First-principles data

[r2SCAN+rVV10 shifted to the HSE06 gap] cesium platinum oxide (CsPtO2) [Cmcm]: energy at which direct absorption first reaches 10 per micrometre = 1.65 eV, ideal PCE at 0.5 μm absorber thickness (direct transitions only) = 29.6 %
[r2SCAN shifted to the HSE06 gap] barium rhodium oxide (Ba6Rh5O15) [R32]: energy at which direct absorption first reaches 10 per micrometre = 1.89 eV, ideal PCE at 0.5 μm absorber thickness (direct transitions only) = 27.3 %
[r2SCAN shifted to the HSE06 gap] Li6O(AsO4)I [F-43m]: energy at which direct absorption first reaches 10 per micrometre = 6.62 eV, linear absorption coefficient (direct transitions, 589 nm) = 0.00 per μm, ideal PCE at 0.5 μm absorber thickness (direct transitions only) = 0.0 %
[r2SCAN+rVV10 shifted to the HSE06 gap] francium neptunium bromide (Fr2NpBr6) [Fm-3m]: energy at which direct absorption first reaches 10 per micrometre = 4.96 eV, linear absorption coefficient (direct transitions, 589 nm) = 0.00 per μm, ideal PCE at 0.5 μm absorber thickness (direct transitions only) = 0.4 %
[r2SCAN shifted to the HSE06 gap] Mg4Se3S [Pm-3m]: energy at which direct absorption first reaches 10 per micrometre = 4.73 eV, linear absorption coefficient (direct transitions, 589 nm) = 0.00 per μm, ideal PCE at 0.5 μm absorber thickness (direct transitions only) = 0.2 %
[r2SCAN shifted to the HSE06 gap] Ba2LaVO6 [Fm-3m]: energy at which direct absorption first reaches 10 per micrometre = 3.64 eV, linear absorption coefficient (direct transitions, 589 nm) = 0.00 per μm, ideal PCE at 0.5 μm absorber thickness (direct transitions only) = 3.1 %
[r2SCAN+rVV10 shifted to the HSE06 gap] francium sodium lutetium chloride (Fr2NaLuCl6) [Fm-3m]: energy at which direct absorption first reaches 10 per micrometre = 6.95 eV, linear absorption coefficient (direct transitions, 589 nm) = 0.00 per μm, ideal PCE at 0.5 μm absorber thickness (direct transitions only) = 0.0 %
[r2SCAN shifted to the HSE06 gap] barium vanadium hydride (Ba2VH6) [Fm-3m]: energy at which direct absorption first reaches 10 per micrometre = 3.51 eV, linear absorption coefficient (direct transitions, 589 nm) = 0.00 per μm, ideal PCE at 0.5 μm absorber thickness (direct transitions only) = 2.5 %
[r2SCAN+rVV10 shifted to the HSE06 gap] potassium silver zinc chloride (KAgZnCl5) [C2/c]: energy at which direct absorption first reaches 10 per micrometre = 1.27 eV, ideal PCE at 0.5 μm absorber thickness (direct transitions only) = 28.5 %
[r2SCAN shifted to the HSE06 gap] elpasolite Rb2KGaF6 [Fm-3m]: energy at which direct absorption first reaches 10 per micrometre = 9.32 eV, linear absorption coefficient (direct transitions, 589 nm) = 0.00 per μm, ideal PCE at 0.5 μm absorber thickness (direct transitions only) = 0.0 %
[r2SCAN+rVV10 shifted to the HSE06 gap] B1 cesium iodide: energy at which direct absorption first reaches 10 per micrometre = 5.38 eV, linear absorption coefficient (direct transitions, 589 nm) = 0.00 per μm, ideal PCE at 0.5 μm absorber thickness (direct transitions only) = 0.0 %
[r2SCAN+rVV10 shifted to the HSE06 gap] CaLa2Se4 [Fd-3m]: energy at which direct absorption first reaches 10 per micrometre = 3.37 eV, linear absorption coefficient (direct transitions, 589 nm) = 0.00 per μm, ideal PCE at 0.5 μm absorber thickness (direct transitions only) = 2.9 %
[r2SCAN+U shifted to the HSE06 gap] cerium zirconium molybdenum oxide (CeZr2MoO8) [Cmmm]: energy at which direct absorption first reaches 10 per micrometre = 2.02 eV, ideal PCE at 0.5 μm absorber thickness (direct transitions only) = 18.4 %
[r2SCAN+U shifted to the HSE06 gap] francium sodium uranium chloride (Fr2NaUCl6) [Fm-3m]: energy at which direct absorption first reaches 10 per micrometre = 3.12 eV, linear absorption coefficient (direct transitions, 589 nm) = 0.00 per μm, ideal PCE at 0.5 μm absorber thickness (direct transitions only) = 3.8 %
[r2SCAN+U shifted to the HSE06 gap] calcium molybdenum oxide (CaMoO3) [P-1]: energy at which direct absorption first reaches 10 per micrometre = 1.70 eV, ideal PCE at 0.5 μm absorber thickness (direct transitions only) = 29.2 %
[r2SCAN shifted to the HSE06 gap] Li4Al3Ge3O12Cl [P-43n]: energy at which direct absorption first reaches 10 per micrometre = 6.91 eV, linear absorption coefficient (direct transitions, 589 nm) = 0.00 per μm, ideal PCE at 0.5 μm absorber thickness (direct transitions only) = 0.0 %
[r2SCAN+U shifted to the HSE06 gap] ZnCoAl4O8 [F-43m]: energy at which direct absorption first reaches 10 per micrometre = 6.13 eV, linear absorption coefficient (direct transitions, 589 nm) = 0.00 per μm, ideal PCE at 0.5 μm absorber thickness (direct transitions only) = 0.0 %
[r2SCAN shifted to the HSE06 gap] thulium(III) sulfide (Tm2S3) [Ia-3]: energy at which direct absorption first reaches 10 per micrometre = 4.12 eV, linear absorption coefficient (direct transitions, 589 nm) = 0.00 per μm, ideal PCE at 0.5 μm absorber thickness (direct transitions only) = 0.3 %
[r2SCAN shifted to the HSE06 gap] cubic hafnium pyrovanadate [Pa-3]: energy at which direct absorption first reaches 10 per micrometre = 4.48 eV, linear absorption coefficient (direct transitions, 589 nm) = 0.00 per μm, ideal PCE at 0.5 μm absorber thickness (direct transitions only) = 0.0 %
[r2SCAN shifted to the HSE06 gap] potassium ruthenium oxide (K3Ru2O6) [R3]: energy at which direct absorption first reaches 10 per micrometre = 1.74 eV, ideal PCE at 0.5 μm absorber thickness (direct transitions only) = 22.7 %
[r2SCAN shifted to the HSE06 gap] elpasolite Cs2KEuF6: energy at which direct absorption first reaches 10 per micrometre = 8.40 eV, linear absorption coefficient (direct transitions, 589 nm) = 0.00 per μm, ideal PCE at 0.5 μm absorber thickness (direct transitions only) = 0.0 %
[r2SCAN+U shifted to the HSE06 gap] actinium aluminum vanadium oxide (Ac4Al3VO12) [Im-3m]: energy at which direct absorption first reaches 10 per micrometre = 7.22 eV, linear absorption coefficient (direct transitions, 589 nm) = 0.00 per μm, ideal PCE at 0.5 μm absorber thickness (direct transitions only) = 0.4 %
[r2SCAN shifted to the HSE06 gap] Na2Ca2F7 [P-4m2]: energy at which direct absorption first reaches 10 per micrometre = 2.09 eV, ideal PCE at 0.5 μm absorber thickness (direct transitions only) = 27.0 %
[r2SCAN+rVV10 shifted to the HSE06 gap] rubidium barium iodide (Rb6BaI8) [Fm-3m]: energy at which direct absorption first reaches 10 per micrometre = 5.59 eV, linear absorption coefficient (direct transitions, 589 nm) = 0.00 per μm, ideal PCE at 0.5 μm absorber thickness (direct transitions only) = 0.0 %